{"formula": "PdMgF₆", "sg": "R-3", "xc": "DD-RSH-CAM with spin-orbit coupling", "calculated minimum direct energy gap less the fundamental gap with the dielectric-dependent range-separated hybrid DD-RSH-CAM [eV]": 0.00}
{"formula": "Nb₂CaN₃", "sg": "P6₃/mcm", "xc": "r2SCAN", "magnetic moment per atom [μ_B/atom]": 0.0}
{"formula": "MoMnN₂(010) slab", "sg": "Pbcm", "xc": "r2SCAN", "specific surface energy [J m⁻²]": 2.3}
{"formula": "CuRbO", "sg": "I4/mmm", "xc": "r2SCAN+rVV10", "bulk modulus [GPa]": 33}